{"formula": "4H-SiC", "case": "fluorine incorporated on the carbon sublattice neighboring vanadium incorporated on the silicon sublattice, 4H polytype, charge +1, spin 3/2, on the hexagonal site of C and the quasi-cubic site of Si, about C1 symmetry, nucleus: Si with 3 C at 1.85 to 1.87 Å, 3.16 Å from the atom with the most spin", "xc": "HSE06 hybrid DFT", "remark": "this charge is never the stable one; a state with opposed spins is lower; the ground state is unsure; the isotropic part lacks core polarization", "²⁹Si isotropic hyperfine coupling constant [MHz]": -84.7, "axial component b of the ²⁹Si hyperfine tensor (A∥ = a + 2b) [MHz]": -19.2}